Calculated properties

step in which adsorbed MoO2F2 and adsorbed Zn react to give adsorbed MoO2F and adsorbed ZnF on Mo(110) by rev-vdW-DF2 (remark: this method puts whole depositions too far uphill) => ΔE_rxn (species adsorbed separately) 0.06 eV
amorphous SiO2 with 4.1 OH/nm², reaction [C2H3O2]* + Ta(NMe2)5 → NMe2* + [C2H3O2]Ta(NMe2)4 (Ta(NMe2)5 = pentakis(dimethylamido)tantalum) at a full inhibitor layer of acetic acid (bound by AcOH + OH* → C2H3O2* + H2O; 3.4 per nm²), less one molecule per cell,, slab cell with a surface area of 1.45 nm² by rev-vdW-DF2//r2SCAN+rVV10 (remark: not checked against measurements; one patch of a glass that a learned potential made; the slab has a lower form) => ΔE_rxn (separated reactants → adsorbed products) -0.75 eV
the reaction BHI2* → BI2* + H* on Cu(111) by rev-vdW-DF2 (remark: not checked against measurements) => ΔE_rxn (species adsorbed separately) -0.57 eV
amorphous Si2N2O, reaction Si-O + H2 → Si-H + H-O of one molecule with one Si-O bond, at one 1.63 Å bond picked for a low transition state, with the attacked Si bonded to 3 O and 1 N, and the leaving O to 2 Si at an angle of 120° to the bond by r2SCAN+rVV10 (remark: this method missed its lab check on reaction energies; a learned potential made the glass; the attacked bond doesn't fully break) => reaction energy ΔE referenced to the isolated molecule and the bare glass, negative if favorable 0.39 eV
PtCl2(CO)* -> PtCl(CO)* + Cl* on PtSi(011) with Si termination, in the b < a < c setting by optB88-vdW//rev-vdW-DF2 (remark: this method puts whole depositions too far uphill) => ΔE_rxn (species adsorbed separately) -1.13 eV
reaction CH3C* → CH3* + C* on N-terminated ε-TaN(10-11) by rev-vdW-DF2 (remark: not checked against measurements) => ΔE_rxn (species adsorbed separately) 0.65 eV
bare Ge(100) with tilted surface dimers in a p(2×2) arrangement, etch step (*Ge)2(*GeBr)GeBr → (*Ge)2GeBr2 + *Ge (Br moving from its neighbour; once the site has reacted with 1 Br2), A = 1.28 nm² per surface cell by RPBE//r2SCAN+rVV10 (remark: not checked against measurements; other bonds change too; the product isn't quite the equation's) => reaction energy 0.27 eV
CH3CH2CH(ads) → CH3CH2C(ads) + H(ads) on TiSi(210) (Si termination, b < c < a setting) by r2SCAN+rVV10//rev-vdW-DF2 (remark: not checked against measurements) => ΔE_rxn (species adsorbed separately) 0.40 eV